{"compound": "RuO2", "space_group": "P42/mnm", "system": "S trapped at a vacancy of O, S next to 3 Ru and 1 O", "method": "r2SCAN", "remark": "run without spin, though r2SCAN would give the crystal moments", "lowest of the three local vibrational mode energies of S (host atoms fixed) [meV]": 30, "intermediate ħω of the three localized S modes in a rigid host lattice [meV]": 60, "highest S vibrational frequency ħω in the rigid-lattice approximation [meV]": 72}